First-principles data

Within TPSS, Al₂Ti₃V₃C₄ (P3m1) is found to have a theoretical band gap E_g of 0.00 eV.

TiTaAl6 (C2/m) (+1% biaxial strain in the (001) plane) was studied in optB88-vdW, where its theoretical band gap E_g equals 0.00 eV.